DFT results

At the r²SCAN level, As2 Ca1 Sr1 Zn1 (Cmc2_1) shows a unit-cell parameter a of 4.272 Å, a b lattice parameter of 16.63 Å and a c-axis lattice parameter of 7.063 Å.

At the HSE level, Al3 In1 Sb4(010) surface (Cm) (8.9 Å thin film) shows a calculated lowest direct bandgap of 1.771 eV.

According to HSE, the (010) surface of Pt5Ni (Cmmm) (5.8 Å film) has a magnetization M of 0.4 μB per atom.

According to r²SCAN, Fe2 Hf2 Zn1 (P4/mbm) has a unit-cell parameter a of 6.662 Å and a c-axis lattice parameter of 3.674 Å.

At the GGA-PBEsol level, La2 Pd2 Pt1(001) surface (Immm) (8.0 Å thin film) shows a density of states within about 0.2 eV of the Fermi energy of 0.731 states/eV per atom.

According to r²SCAN, a neutral Vac_{Au} center (site 3 of 5) in Au15 Pt1 (P-6m2) (supercell of 32 atoms) has a density of states within about 0.4 eV of the Fermi energy of 0.310 states/eV per atom.

At the r²SCAN+D3(BJ) level, Ge1 Ti1 V1 (I4/mmm) shows a formation enthalpy of -0.7 eV per atom.

According to r²SCAN, Fe2 Si2 Th1(100) surface (I4/mmm) (6.0 Å thin film) has a magnetization M of 0.7 μB per atom.

At the HSE level, a (101) surface slab of Ca2 Pd3 Sc1 (approximately 10 Å thick, indexed in the unit cell of the ordered structure) shows a calculated band gap Eg of 0.0 eV.

At the GGA-PBEsol level, As1 Rh2 Sb1(001) surface (P2_1/c) (14.4 Å thin film) shows a surface energy σ of 1.6 J m⁻².

According to HISS, a neutral Ba_{i} center in Ba2 La1 O6 Ru1 (P-1) (supercell of 30 atoms) (remark: not the ground state; doubtful: the run may have ended in a false, metastable or unconverged electronic or spin state) has a calculated largest Eg near the Fermi energy of 1.011 eV, a calculated energy separation between the highest filled and lowest empty states of 0.000 eV and a maximum local spin moment of 1.649 μ_B.

According to r²SCAN, the (010) surface of Ca2PtP (Amm2) (4.3 Å film) has a density of states within about 0.2 eV of the Fermi energy of 0.758 states/eV per atom.

At the optB88-vdW level, a neutral Ni-on-Hf antisite in HfNi4Al3 (R-3m) (32-atom cell, from the pure elements) (remark: doubtful: it includes the strain energy of another functional's geometry) shows an energy of formation of 0.8 eV.

According to HSE, a neutral In_{Sb} center (site 1 of 2) in As1 In4 Sb3 (P-1) (32-atom supercell, referenced to the pure elements) (remark: doubtful: it includes the strain energy of another functional's geometry) has an energy of formation of -0.1 eV.

At the r²SCAN level, a neutral H_{i} center in Ag1 Au1 Pd1 Sc1 (I-4m2) (32-atom supercell, referenced to the pure elements) shows an energy of formation of 0.1 eV.

At the r²SCAN level, an Y_{Sc} center (13-fold site) in Hf1 Ru1 Sc4 (P4/mmm) (1/16 substitution) shows an energy of substitution of 0.5 eV.

At the HSE level, a neutral Vac_{La} center in Ag2 Al7 La2 Sr1 (C2/m) (36-atom supercell, referenced to the pure elements) (remark: doubtful: it includes the strain energy of another functional's geometry) shows an energy of formation of 2.8 eV.

At the r²SCAN level, Pt1 Sc3 Si2 Zn3(10-10) surface (P-62m) (22.5 Å thin film) shows a work function Φ of 3.3 eV.

At the LAK level, Zn substituting for Mo in A15 Mo3Ge (Pm-3n) (1 in 24) (remark: doubtful: it includes the strain energy of another functional's geometry) shows an energy of substitution of 1.5 eV.

At the WC level, a Ga_{Au} center (site 1 of 4) in Au9 Mg2 Zn1 (P4/mmm) (1/18 substitution) (remark: doubtful: it includes the strain energy of another functional's geometry) shows an energy of substitution of -0.1 eV.

According to GGA-PBEsol, a Pd_{Ir} center (site 1 of 3) in Ag1 Cu1 Ir3 Ru5 (P3m1) (with 16.7% palladium) has a unit-cell parameter a of 2.696 Å, a c-axis lattice parameter of 21.91 Å, an average of the 12 shortest interatomic distances from the doping site of 2.711 Å and a volumetric strain based on volume per atom of 0.174 %.

According to r²SCAN, TaFe4Au (F-43m) has a density of states within about 0.4 eV of the Fermi energy of 0.711 states/eV per atom, a near-EF spin polarization of -37.06 % and a maximum local spin moment of 2.558 μ_B.

At the r²SCAN level, C1 K1 N1 Se1(010) surface (Pbcm) (10.0 Å thin film) shows a surface energy σ of 0.2 J m⁻².

At the HSE level, Co2 Nb1(10-10) surface (P6_3/mmc) (12.2 Å thin film) (remark: doubtful) shows a work function Φ of 4.1 eV.

According to r²SCAN, a neutral Rb_{Fr} center in Fr2 Nb1 Rb1 Te4 (I-42m) (32-atom supercell, referenced to the pure elements) has an energy of formation of 0.0 eV.

According to HSE, the (11-20) surface of BaSrBiAt (R3m) (5.0 Å film) has a surface energy σ of 0.4 J m⁻².

According to PET-OMat-S (machine-learned potential), a neutral Vac_{As} center (next to 2 B and 2 Ga) in As5 B2 Ga3 (Imm2) (50-atom supercell, referenced to the pure elements) has an energy of formation of 2.5 eV.

At the GGA-PBEsol level, Ag1 Al2 Cu4 Ni1 (R3m) shows an elastic constant C33 of 277.7 GPa, an elastic constant C44 of 33.47 GPa, a Hill-averaged Poisson ratio of 0.400, a polycrystalline P-wave velocity of 4.989 km s⁻¹, a shear sound speed (polycrystalline) of 2.036 km s⁻¹ and an elastic Debye temperature θD of 295.6 K.

At the r²SCAN level, a Mn_{Ru} center in Ni7 Ru1 (Fm-3m) (1/4 substitution) shows a unit-cell parameter a of 7.069 Å, an average of the 12 shortest interatomic distances from the doping site of 2.495 Å and a volumetric strain based on volume per atom of -0.617 %.

At the r²SCAN level, Mn substituting for Cu in Ba2MgCu2 (P4/mbm) (25% Mn) shows a unit-cell parameter a of 8.572 Å, a c-axis lattice parameter of 4.375 Å, a ⟨dNN⟩ at the dopant site of 2.546 Å and a volumetric strain based on volume per atom of 5.241 %.

At the GGA-PBEsol level, Cs1 Mo1 O6 Te1(11-20) surface (P312) (8.0 Å thin film) shows a surface energy σ of 0.3 J m⁻².

At the GGA-PBEsol level, a Si_{As} center in As1 Pt5 Y1 (P4/mmm) (1/4 substitution) shows a density of states within about 0.4 eV of the Fermi energy of 0.225 states/eV per atom.